Simulation summary

compound  system  functional  result
[Ce(H2PO4)2(H2O)6]⁺ in aqueous solution  square antiprismatic, doublet, ligand bound by 2 phosphoryl O, protonated at phosphoryl O ×4; ligand, in any protonation state: phosphate  B3LYP-D4/C-PCM with no outer waters  minimum Ce–O_phosphoryl distance 2.416 Å; longest Ce–O(phosphoryl) bond length 2.445 Å; d_min(Ce–OH2) 2.581 Å; greatest cerium–oxygen bond length to an aqua ligand 2.616 Å
[Ce(C2H6O7P2)(OH)(H2O)5]⁺ in aqueous solution  dodecahedral, singlet, ligand bound by 2 phosphoryl O, protonated at alcohol O and phosphoryl O ×2; ligand, in any protonation state: 1-hydroxyethane-1,1-diphosphonate  B3LYP-D4/C-PCM with no outer waters  minimum Ce–O_phosphoryl distance 2.253 Å; longest Ce–O(phosphoryl) bond length 2.269 Å; Ce–O(hydroxide) bond distance 2.089 Å; d_min(Ce–OH2) 2.526 Å; greatest cerium–oxygen bond length to an aqua ligand 2.664 Å